Calculated properties

[PBE0-D3(BJ)//ωB97X-D3(BJ)] gaseous Mo(NtBu)H, name: (tert-butylimido)hydridomolybdenum (remark: not checked against measurements): vertical ionization energy = 7.47 eV, adiabatic ionization energy = 6.47 eV, EA_v = 0.59 eV
[one-shot HSE06 on r²SCAN+rVV10 orbitals and geometries] free-standing TiO2(100) (α-PbO2-type parent phase, Pbcn, No. 60, thickness of 6 cation layers), indexed with a = 4.5 Å, b = 5.5 Å, c = 4.9 Å, no adsorbates (remark: not checked against measurements; these methods wrongly put other TiO2 phases below rutile): relative energy E_rel (bulk P42/mnm rutile = 0) = 349.6 meV per cation, relative energy of the corresponding bulk phase (bulk rutile, P42/mnm, taken as zero) = -8.7 meV per cation
[B3LYP-D4/C-PCM with no outer waters] aqueous [HfF2(OH)4]²⁻, octahedral, singlet: O–H distance for the bond involving the most positive hydrogen atom = 0.966 Å, E_ZPE = 131.6 kJ mol⁻¹, coordination number of hafnium = 6
[DFT (PBEsol)] Σ = 19 (116) symmetrical tilt boundary about the [1-10] axis in b.c.c. W (remark: the same calculation in r2SCAN missed its lab check): γ_GB = 2.633 J m-2